Computed values

When a neutral Ca-site vacancy (next to 9 Ca and 3 Mg) in Ca5Mg (P-62m) (cell size N_atoms = 36) is calculated with r2SCAN, the average outward movement of the atoms coordinating the defect site is -0.032 Å and the maximum host-atom displacement is 0.273 Å.

When FeCo4Ni8 (C2/m) is calculated with BEEF-vdW, the net spin moment is 1.09 μ_B/atom.

We ran r2SCAN on YRhNiB2C (I-4m2) and found that its a-axis lattice constant is 3.609 Å, its cell length c is 10.55 Å, its ρ_calc is 6.866 g/cm^3, its average nearest-neighbor distance is 1.887 Å and its shortest interatomic contact is 1.502 Å.

When Fe4Zn3 (I4/mmm) is calculated with PBEsol, the net spin moment is 1.12 μ_B/atom.

When a Sc substitutional on Zr in ZrMo2O8 (C2/m) (1-in-4 replacement) is calculated with LDA (remark: doubtful: it includes the strain energy of another functional's geometry), the ΔE_sub is 3.42 eV.

When a Cd substitutional on Zn in Ba2PtCuZn6 (R-3m) (1-in-18 replacement) is calculated with HSE06, the density of states within about 0.4 eV of the Fermi energy is 0.442 states/eV per atom.

We ran HISS on ordered TaRuGa0.5Al0.5 (Amm2) and found that its density of states within about 0.4 eV of the Fermi energy is 0.433 states/eV per atom.

We ran HSE06 on the (100) surface of Hg3STe2 (Imm2) (6.7 Å film) and found that its calculated Eg is 1.48 eV.

When the (0 1 0) surface plane of BaCaSi (Pnma) (10.0 Å thick film) is calculated with HSE06, the calculated minimum direct band gap is 0.693 eV.

We ran M11 on a Ge substitutional on Ga (next to 4 P) in Ga3Al4P6As (R3m) (1-in-9 replacement) and found that its calculated maximum bandgap in the neighbourhood of the Fermi energy is 1.656 eV and its calculated energy gap between occupied and unoccupied states is 0.000 eV.

We ran HSE06 on B substituting for C (site 3 of 3) in TaNbW2C3 (R3m) (1 in 12) and found that its density of states within about 0.4 eV of the Fermi energy is 0.334 states/eV per atom.

When the (1 0 1) surface plane of Ag4Sn (I4/m) (10.6 Å thick film) is calculated with rev-vdW-DF2 (remark: doubtful: it includes the strain energy of another functional's geometry), the E_surf is 0.99 J/m².